{"compound": "clean Ru(0001)", "system": "reaction Ir(MeCp)(chd) → Ir(chd)* + MeCp* (Ir(MeCp)(chd) = (1,3-cyclohexadiene)(methylcyclopentadienyl)iridium), supercell area of 1.01 nm²", "method": "r2SCAN+rVV10", "remark": "crowded by its periodic images", "Ir-C interatomic distance at the TS geometry (min. of 5 bonds broken in the reaction) [Å]": 2.49, "longest iridium–carbon distance in the transition state among the 5 such bonds broken in the reaction [Å]": 4.82, "lower bound on the saddle-point imaginary frequency [1/cm]": 36, "zero-point correction to the TS energy referenced to the separated reactants [eV]": -0.15}